First-principles data

Q: What does r2SCAN+rVV10 give for ZrVSe4 (P2/m)?
A: The calculated energy band gap is 0.0 eV.

Task: estimate the rVV10 result for SbS (P-3m1, No. 164).
Answer: calculated energy band gap 0.0 eV

Q: What does PBEsol+DMFT give for CrB-type manganese monoboride ((001) biaxial strain, ε = +2%)?
A: The calculated energy band gap is 0.0 eV.
In experiments on unstrained MnB (Pnma), the band gap is 0 eV (a metal, no gap).

Task: estimate the hybrid DFT (HSE06) result for Ti2NbSn (P4_2/mmc, No. 131).
Answer: calculated energy band gap 0.0 eV

Task: estimate the DFT-PBEsol result for SnHg3Se4 (I-42m) (+2% uniaxial strain along [100], other dimensions held) (remark: doubtful: the gap is so narrow that the bands may be crossed or inverted).
Answer: calculated energy band gap 0.0 eV

Q: What does SOGGA11 give for CuAuSn (R-3m) (on the lattice of CuInSn)?
A: The calculated energy band gap is 0.0 eV.

Task: estimate the DFT-PBEsol result for HfPt2Se5Te (P3m1, No. 156) (same cell size and shape as VPt2Se5Te).
Answer: calculated energy band gap 0.0 eV

Q: What does DD-r2SCANH give for SrMn2F6 (P-31m)?
A: The calculated energy band gap is 7.9 eV.

Q: What does hybrid DFT (HSE06) give for CuInSnTeSe3 (P1) (+2.4% uniaxial strain along [010], other dimensions held)?
A: The calculated energy band gap is 1.3 eV.

Q: What does DFT-PBEsol give for LaLuO3 (lanthanum lutetium oxide) (P3m1, No. 156) (under uniaxial strain of -1.5% in the [11-20] direction)?
A: The calculated energy band gap is 4.0 eV.
In experiments on unstrained LaLuO3 (perovskite, Pnma), the optical gap is 5.6 eV.

Q: What does hybrid DFT (HSE06) give for In2Al4P3Sb3 (P-4m2, No. 115) (same cell size and shape as Ga2Al4P3Sb3)?
A: The calculated energy band gap is 1.1 eV.

Q: What does r2SCANh give for wurtzite zinc selenide (P6_3mc, No. 186) (under uniaxial strain of +3% in the [11-20] direction)?
A: The calculated energy band gap is 2.3 eV.
As measured, unstrained ZnSe (wurtzite, P63mc) has a band gap of 2.8 eV (300 K, direct).

Q: What does DFT (LDA) give for Ti4CoAu8Al3 (P4/mmm, No. 123) (under 8 GPa)?
A: The calculated energy band gap is 0.0 eV.

Task: estimate the DFT (LDA) result for a free-standing 2D crystal of SnSe (tin monoselenide).
Answer: calculated energy band gap 0.6 eV

Task: estimate the mBEEF result for RuFe2ZnC (P4/mmm) (+1.2% uniaxial strain along [001]).
Answer: calculated energy band gap 0.0 eV

Q: What does rev-vdW-DF2 give for ZnBi2Te (R3m)?
A: The calculated energy band gap is 0.0 eV.

Q: What does hybrid DFT (HSE06) give for NaGaCr2O8 (C2/m, No. 12) ((100) biaxial strain, ε = +2.4%)?
A: The calculated energy band gap is 3.7 eV.

Task: estimate the SCAN+rVV10 result for Nb4Al (Fmmm, No. 69) (under uniaxial strain of +0.75% in the [001] direction).
Answer: calculated energy band gap 0.0 eV

Task: estimate the HISS result for GdY3Lu4O12 (Pm, No. 6).
Answer: calculated energy band gap 7.0 eV

Task: estimate the DFT (LDA) result for BaSrLiRuO6 (F-43m, No. 216).
Answer: calculated energy band gap 0.0 eV

Task: estimate the hybrid DFT (HSE06) result for As2Ge3S3Te3 (R3m) (on the lattice of Sc2Ge3S3Te3).
Answer: calculated energy band gap 0.0 eV

Task: estimate the DFT-PBEsol result for ordered Ga0.625Al0.375Bi (R3m, No. 160) (same cell size and shape as Ga5Al3Sb8).
Answer: calculated energy band gap 0.0 eV

Q: What does DFT-PBEsol give for InGa2Al3P6 (P3m1, No. 156)?
A: The calculated energy band gap is 1.1 eV.

Task: estimate the HSE06@PBE result for Sn2S3Se (P3m1) (+2% biaxial strain in the (0001) plane).
Answer: calculated energy band gap 1.5 eV

Q: What does hybrid DFT (HSE06) give for Ca2Ti2SnO8 (C2/m, No. 12)?
A: The calculated energy band gap is 4.8 eV.

Q: What does SCAN0 give for AuCd2GaS4 (I-42m) (on the lattice of AgCd2GaS4)?
A: The calculated energy band gap is 2.2 eV.

Q: What does DSH give for CaB2Se4 (Cccm, No. 66) (same cell size and shape as CaB2S4)?
A: The calculated energy band gap is 2.2 eV.

Q: What does r2SCAN+D3(BJ) give for ordered Al0.25In0.75Br3 (C2, No. 5) ((100) biaxial strain, ε = +0.8%)?
A: The calculated energy band gap is 3.1 eV.

Task: estimate the TM result for Sr3CdO4 (Pm-3m, No. 221).
Answer: calculated energy band gap 0.7 eV

Task: estimate the HSE06+D3 result for C6H18SSi2 (C2/c, No. 15) (under 8 GPa).
Answer: calculated energy band gap 6.0 eV

Q: What does rev-vdW-DF2 give for PtTeSe (P-3m1)?
A: The calculated energy band gap is 0.0 eV.

Q: What does SCAN+rVV10 give for PdCu2Al (P4/mmm, No. 123)?
A: The calculated energy band gap is 0.0 eV.